the reaction chain-C6* → 2 CCC* on Mo(110), chain-C6: a chain of bare carbon atoms by RPBE//rev-vdW-DF2 (remark: not checked against measurements) => reaction energy relative to isolated adsorbed species, without coadsorbate interactions -0.15 eV
reaction H2* → 2 H* on Ru(0001) precovered with 1.9 dmpd per nm², 1.59 nm² cell, dmpd: 2,4-dimethylpentadienyl by harmonic transition-state theory on RPBE//rev-vdW-DF2 => base-10 logarithm of the per-site reverse rate constant in s⁻¹ at 300 °C and unit coverages 8.0, log10 of the unblocked reaction probability per gas-surface encounter at 300 °C (no blocking by the layer) -1.8
zinc-blende InP (F-43m), H migration by the interstitial mechanism, path: the lowest for long-range travel, charge +1 by DFT (r2SCAN) => migration barrier 0.91 eV
transition state for gas-phase addition of BCl3 to WOCl4 to form W(BCl2O)Cl5, singlet pathway, elementary step 2 of 2 by ωB97X-D3(BJ) => length of the B–Cl bond that is cleaved in the reaction 2.25 angstrom, Mayer bond order for the boron–chlorine bond that undergoes cleavage in the reaction 0.47, d(W–Cl) for the bond formed by the reaction 2.45 angstrom, MBO(W–Cl) for the bond formed during the reaction 0.73, d(B–O) for the bond formed by the reaction 1.44 angstrom, MBO(B–O) for the bond formed during the reaction 0.92
amorphous mixed oxide of indium, gallium and zinc in the atomic proportions 1:1:4, Ga atom (neighbours O at 1.84, 1.84 and 1.89 Å; nearest metal Zn at 2.91 Å; 1.83 Å from the defect) with the most spin in its sphere at an O vacancy (charge +1; the missing O was bonded to 2 Ga and 2 Zn; nearest metals Ga at 1.8 Å, Ga at 1.9 Å, Zn at 2.5 Å, Zn at 2.7 Å and Zn at 3.3 Å) by DFT (r2SCAN) (remark: not checked against measurements; a learned potential made the glass; it may ionize in a larger cell; this method's Ga and In couplings were 30 to 70% too small in two measured radicals; the isotropic part lacks core polarization; this form is never the stable one in HSE06) => ⁶⁹Ga Fermi-contact hyperfine constant 1947 MHz, principal ⁶⁹Ga hyperfine coupling constant of smallest magnitude 1890 MHz, ⁶⁹Ga hyperfine principal value (intermediate in magnitude) 1893 MHz, largest-magnitude ⁶⁹Ga A-tensor principal component 2058 MHz
a free-standing (110) film of 3 cation layers cut from tetragonal (P42/nmc) HfO2, indexed on a 3.6 × 3.6 × 5.2 Å cell, bare by HSE06 on r2SCAN+rVV10 geometries (remark: not checked against measurements) => relative energy of the parent bulk polymorph, referenced to bulk monoclinic P21/c 154.7 meV per cation
CsCl-type MgRh (Pm-3m), r2SCAN structure by DFT (r2SCAN) => Sharvin conductance per unit area through the (001) plane 0.956 ×10¹⁵ S/m², Sharvin conductance per unit area through the (110) plane 0.967 ×10¹⁵ S/m², Sharvin conductance per unit area through the (111) plane 1.00 ×10¹⁵ S/m²
amorphous InGaZnO4, O atom (bonded to 1 In, 1 Ga and 1 Zn at 1.83 to 2.06 Å), defect-free, quenched sample 5 by DFT (r2SCAN) (remark: such values missed their lab check; a learned potential made the glass; the sign means little, as η is near 1) => ¹⁷O quadrupole coupling constant (C_Q) -4.53 MHz, quadrupole asymmetry parameter η 0.94
GaMe3 adsorbed on Si0.5Ge0.5(100)-(2×1), with one Cl on each dimer atom, 0.82 intact molecules per nm² by HSE06-D3//r2SCAN+rVV10 (remark: not checked against measurements; one random arrangement of the alloy; at best metastable, as a reacted form is lower in r2SCAN+rVV10) => adsorption energy, defined as E(adsorbate/surface) − E(surface) − E(free adsorbate) -0.43 eV
amorphous phase of Si2N2O, reaction Si-O + NH3 → Si-NH2 + H-O of one molecule with one Si-O bond, attack at the Si of one SiO1N3 unit, 1.61 Å bond taken as typical, leaving O shared by 2 Si with a bridging angle of 163° by r2SCAN+rVV10 (remark: a learned potential made the glass; the highest of 2 saddles; a higher saddle may lie on the way) => zero-point correction to ETS, with the free gas and the empty glass as reference 0.04 eV
amorphous mixed oxide of indium, gallium and zinc in the atomic proportions 3:1:1, O atom (bonded to 3 In and 1 Ga; 3.80 Å from the defect) at interstitial H (charge +1; as a hydroxyl; nearest metals In at 2.6 Å, Zn at 2.7 Å, In at 2.7 Å, Ga at 2.7 Å and In at 2.8 Å) by DFT (r2SCAN) (remark: such values missed their lab check; a learned potential made the glass) => ¹⁷O quadrupole coupling constant (C_Q) 2.81 MHz, quadrupole asymmetry parameter η 0.54
decomposition of surface-bound IrF6 to surface-bound IrF5 and F on Ir(111) with 11.6 coadsorbed Al atoms per nm², periodic surface cell of 1.03 square nanometres by r2SCAN+rVV10//rev-vdW-DF2 (remark: the same calculation in rev-vdW-DF2 missed its lab check on clean surfaces' barriers; the surface itself rearranges; the search may have missed a lower arrangement of the layer; no saddle was found on the path; further bonds break past the saddle) => highest energy on the proposed pathway, relative to the vapor-phase reactant -7.47 eV
monoclinic Ga2O3, O vacancy, 1×10²⁰ cm⁻³ of +2 charged defects on 4-coordinated O sites, excluding scattering by free electrons and holes, mean over crystal directions by HSE06 (partly with r2SCAN force constants) + T-matrix and Boltzmann transport (remark: the same calculation in r2SCAN missed its lab check on dopants that give free carriers; the defect's scattering is probably a little low; a lower structure may have been missed; this charge state may not be the stable one) => lattice thermal conductivity (LTC) at T = 200 K 20.5 W m⁻¹ K⁻¹, lattice thermal conductivity (LTC) at T = 400 K 10.2 W m⁻¹ K⁻¹, lattice thermal conductivity (LTC) at T = 600 K 6.93 W m⁻¹ K⁻¹
clean Y2O3(111) surface of the bixbyite phase, reaction Y(HCOO)2* + HCOOH(g) → Y(HCOO)3* + H* (on O) at a top Y atom (originally bonded to 5 O), in-plane supercell area: 1.94 nm2 by rev-vdW-DF2//r2SCAN+rVV10 (remark: not checked against measurements; a state may be metastable) => ΔE_rxn for the ligand-uptake step -1.57 eV
gas-phase reaction W(NtBu)2(NMe2)2 + NH3 → W(NtBu)2(NH2)(NMe2) + HNMe2 by transition-state theory on PBE0-D3(BJ) (remark: not checked against measurements; the barrier from the reactants' complex may be much higher) => log10(k′/s⁻¹), with k′ the pseudo-first-order rate constant at 100 Pa co-reactant and 200 °C -3.4, log10(k′/s⁻¹), with k′ the pseudo-first-order rate constant at 100 Pa co-reactant and 300 °C -2.5, log10(k′/s⁻¹), with k′ the pseudo-first-order rate constant at 100 Pa co-reactant and 400 °C -1.9
gas-phase TiCl4 + SiH3 abstraction product complex before separation into TiCl3 and SiH3Cl, doublet spin state by ωB97X-D3(BJ) => length of the Ti–Cl bond that is cleaved in the reaction 2.48 angstrom, Mayer bond order for the titanium–chlorine bond that undergoes cleavage in the reaction 0.44, d(Si–Cl) for the bond formed by the reaction 2.13 angstrom, MBO(Si–Cl) for the bond formed during the reaction 0.88